DFT results

At the DFT (r2SCAN) level, the Rh-Ru compound Rh3Ru in Pm-3m shows an atomic volume of 13.7 Å³ per atom.
At the DFT (r2SCAN) level, Mg2AsP7 in P1 (-2% biaxial strain in the (001) plane) shows an atomic volume of 19.6 Å³ per atom.